Simulation summary

Q: What does r2SCAN meta-GGA give for La2Zr3Sn4 (P21/c)?
A: The formation energy is -0.8 eV per atom.

Q: What does r2SCAN+rVV10 give for barium oxide (#223)?
A: The formation energy is -2.6 eV per atom.
In the lab, BaO (Fm-3m) shows a formation enthalpy of -133 kcal/mol (291 K).

Q: What does r2SCAN+rVV10 give for Bi₄Ca₁₂PN₃ (#229)?
A: The formation energy is -1.2 eV per atom.

Task: estimate the r2SCAN meta-GGA result for Au₂RuZr (#123).
Answer: formation energy -0.4 eV per atom